Li₃SbTe₄ (No. 65) | HSE06 hybrid DFT | density of states within about 0.2 eV of the Fermi level 0.170 states/eV per atom
GaNiPtCu (No. 129) | DFT-LDA | density of states within about 0.2 eV of the Fermi level 0.408 states/eV per atom
V₂TiHfSe₂Te₆ (No. 1), cell parameters taken from HfTiZr₂Se₂Te₆ | HISS | largest spin moment on one atom 2.003 μB
NiCu₄Pt₂Rh (No. 139), (001) biaxial strain, ε = -1% | HSE06 hybrid DFT | calculated band gap 0.00 eV